DFT results

gas-phase reaction Ir(EtCp)(cod) → Ir(EtCp) + cod, cod: 1,5-cyclooctadiene / a collision-limit estimate on ωB97M(2)//PBE0-D3(BJ) (remark: not checked against measurements) / log10(k∞,max/s⁻¹) at 200 °C -36.6 / log10(k∞,max/s⁻¹) at 300 °C -26.3 / log10(k∞,max/s⁻¹) at 400 °C -19.1
zinc-blende CdS in F-43m, Mo on Cd's site / r2SCAN with HSE06 band edges (remark: such peaks were too low in GaN) / luminescence peak if a centre of charge +1 captures a hole radiatively 0.93 eV
interstitially incorporated Ir in amorphous HfSiO₄, charge state q = 0, lowest-energy site per supercell, averaged over supercells / DD-PBE0 on r2SCAN geometries (remark: not checked against measurements; a learned potential made the glass) / solution energy relative to a free iridium atom -2.65 eV
clean (10-10) face of InN, reaction Sc (adatom) + In (top layer) → Sc (top layer) + In (adatom) (an adatom's exchange into the top layer), lateral cell area of 1.61 nm² / transition-state theory on r2SCAN+rVV10 (remark: not checked against measurements) / log10 of the rate constant in s⁻¹ at 400 °C 11.0 / log10 of the rate constant in s⁻¹ at 550 °C 11.4 / log10 of the rate constant in s⁻¹ at 700 °C 11.6
Si2H6 adsorbed on Ir(111), with a quarter layer of O in fcc hollows (2×2), coverage 0.98 per nm², reacted: split into SiOH (with O from the surface, on Ir), 4 × H (on Ir) and SiH (on Ir and O), 4 Si-H and 1 Si-Si bonds opened / r2SCAN+rVV10 (remark: not checked against measurements) / ΔE_ads, reactive, from the gas phase (exothermic < 0) -7.27 eV
thermal ALD of Mo on Mo(110) from MoO2Cl2, then O2, then H2, doses: 10 Pa for 2 s then 100 Pa for 10 s then 100 Pa for 10 s, with 5 s purges / a mean-field microkinetic model on RPBE//rev-vdW-DF2 (worse than guessing on published processes) (remark: this model missed its lab check; saturation is unsure, as dense layers rebuild the surface; no growth of Mo; that may be false, as this functional puts deposition too far uphill) / net number of Mo atoms deposited per unit area per cycle at 400 °C 0.00 atoms/nm²
otherwise clean GaN(10-10), with one Al atom in the nearest like top site that isn't bonded to the site, reaction CH3* + H* → CH4(g) (recombinative desorption) at two bonded surface atoms (Ga-CH3 and N-H), lateral cell area of 1.32 nm² / rev-vdW-DF2//r2SCAN+rVV10 (remark: r2SCAN+rVV10 missed its lab check on barriers) / E_act 2.34 eV / E_b,rev referenced to the adsorbed products 1.03 eV
amorphous InGaZnO4, Zn atom (bonded to 4 O; 3.57 Å from the defect) at an O vacancy holding one H (charge +1; as H on metal; the missing O was bonded to 1 Ga and 2 Zn; nearest metals Zn at 1.8 Å, Zn at 2.6 Å, Ga at 3.5 Å, Zn at 3.6 Å and Zn at 3.6 Å) / HSE06 on r2SCAN geometries (remark: such values missed their lab check; a learned potential made the glass; includes a lasting rearrangement of the glass; the sign means little, as η is near 1) / ⁶⁷Zn C_Q -44.7 MHz
reaction H₂O₂ + Si(OH)(GeH₃)(SiH₃)₂ → H₂O + Si(OH)(GeH₃)(SiH₃)(OSiH₃) in aqueous solution, solutes in molecular (undissociated) form, 1 M in pure water, implicit solvation only / ωB97M-V/C-PCM//B3LYP-D4 (remark: checked against only a few measurements) / free-energy change ΔG from reactants to products at 25 °C -520.9 kJ mol⁻¹
electron-impact cracking of SnF₄(OH₂) gas to SnF₄⁺ + H₂O + 2e⁻ / ωB97M-V//ωB97X-D3(BJ) (remark: not checked against measurements) / thermochemical reaction threshold ΔE(0 K) 14.74 eV
aqueous cleavage of the Si-C bond of Si(OH)3-CH2NH2 (a cluster model of a low-k film, as made or after a plasma) by OH⁻, associative attack at 1 molar etchant, with 3 more water molecules included explicitly / r2SCAN-D4/SMD//B3LYP-D4 (remark: this method missed its lab check; the change with temperature is unreliable) / log10 of the pseudo-first-order Eyring rate constant per bond in s⁻¹ at 80 °C and 1 mol/L etchant -2.5
interstitially incorporated K in amorphous CaMgSi₂O₆, charge state 0, averaged over cells / DD-PBE0 on r2SCAN geometries (remark: not checked against measurements; a learned potential made the glass; charge or spin leaves the guest in some cells; an electronic state is unsure) / migration energy barrier to a distance of 10 Å, referenced to the lowest site 2.28 eV